C12H24MnN6O2S4 (P21/c) (at 4 GPa) was studied in HSE06+D3(BJ), where its net magnetic moment μ equals 0.10 μB/atom.
Within HSE06, Al₃In₃P₄As₂ (P3m1, trigonal) (remark: doubtful: it includes the strain energy of another functional's geometry) is found to have an E_f of -0.48 eV atom⁻¹.
Within SOGGA, LaMg₂Sr (Fm3̄m, cubic) is found to have a B0 of 29 GPa.
Cu₂SiS₄ (I4̄2m, tetragonal) (on the lattice of Cu2SiSe4) was studied in r2SCAN, where its theoretical VBM–CBM gap equals 0.00 eV.